Computed values

Task: estimate the HISS result for bismuth replacing yttrium (BiY) in AlB2-type YB2 (1 in every 8 substituted).
Answer: density of states within about 0.4 eV of the Fermi level 0.235 states/eV per atom

Task: estimate the r2SCAN result for neutral titanium on the molybdenum site (TiMo) (next to 3 Co, 10 Mo and 1 Ti) in CoMo6Ti (space group C2/m, #12) (24-atom supercell).
Answer: density of states within about 0.4 eV of the Fermi level 0.715 states/eV per atom, spin polarisation near the Fermi level 10.92 %, net spin moment of the cell 6.163 μB and largest spin moment on one atom 1.847 μB

Q: What does rSCAN give for tantalum replacing vanadium (Ta_V) in WV4Ti (space group F-43m, #216) (1 in every 16 substituted)?
A: The density of states within about 0.4 eV of the Fermi level is 1.272 states/eV per atom.

Task: estimate the r2SCAN+SOC result for the neutral carbon vacancy (VC) (next to 6 Nb) in Nb2Zr2C3 (space group R-3m, #166) (28-atom supercell).
Answer: density of states within about 0.4 eV of the Fermi level 0.440 states/eV per atom

Q: What does r2SCAN give for Ti3AuN (space group Pm-3m)?
A: The density of states within about 0.4 eV of the Fermi level is 0.645 states/eV per atom, the spin polarisation near the Fermi level is 39.46 % and the largest spin moment on one atom is 0.272 μB.

Task: estimate the PBEsol+SOC result for MnMg15 (space group P-6m2, #187).
Answer: density of states within about 0.4 eV of the Fermi level 0.452 states/eV per atom, largest spin moment on one atom 3.684 μB and largest orbital moment on one atom, in size 0.025 μB

Task: estimate the r2SCAN+SOC result for the neutral zirconium vacancy (VZr) (site 3 of 3) in TaZrC2 (space group P3m1, #156) (36-atom supercell).
Answer: density of states within about 0.4 eV of the Fermi level 0.242 states/eV per atom

Task: estimate the HSE06 result for lutetium replacing yttrium (LuY) in YB4 (space group P4/mbm, #127) (1 in every 8 substituted).
Answer: density of states within about 0.4 eV of the Fermi level 0.094 states/eV per atom